| Crystal | Space group | System | Theory | Result |
|---|---|---|---|---|
| silver tantalate | R-3c | - | SevenNet-l3i5+D3(BJ) (machine-learned potential) | wavenumber of the lowest-lying optical phonon at the Brillouin zone centre (negative if imaginary) 52.51 cm-1 |
| RbMgAgTe2 | I-4m2 | - | PET-OMat-S (machine-learned potential) | wavenumber of the lowest-lying optical phonon at the Brillouin zone centre (negative if imaginary) 41.85 cm-1 |
| CdCu₂SiSTe₃ | Cm | - | SevenNet-0 (machine-learned potential) | wavenumber of the lowest-lying optical phonon at the Brillouin zone centre (negative if imaginary) 36.44 cm-1 |
| Zn₃Mo | P4/mmm | - | DFT-LDA | wavenumber of the lowest-lying optical phonon at the Brillouin zone centre (negative if imaginary) 95.75 cm-1 |
| RbAlSi | P63/mmc | on the lattice of KAlSi | DFT (PBEsol) | wavenumber of the lowest-lying optical phonon at the Brillouin zone centre (negative if imaginary) 62.17 cm-1 |
| SnAg₂MgTe₄ | I-4 | +1.2% uniaxial strain along [100] | DFT (PBEsol) | wavenumber of the lowest-lying optical phonon at the Brillouin zone centre (negative if imaginary) 27.77 cm-1 |
| AlNi₂ | Cmc2₁ | at 5 GPa | hybrid DFT (HSE06) | wavenumber of the lowest-lying optical phonon at the Brillouin zone centre (negative if imaginary) 85.89 cm-1 |
| Al₂GaTi₃ | Cmmm | - | DFT (PBEsol) | wavenumber of the lowest-lying optical phonon at the Brillouin zone centre (negative if imaginary) 166.2 cm-1; electron-phonon coupling parameter 0.400; electronic MFP λe (T = 300 K) 5.334 nm |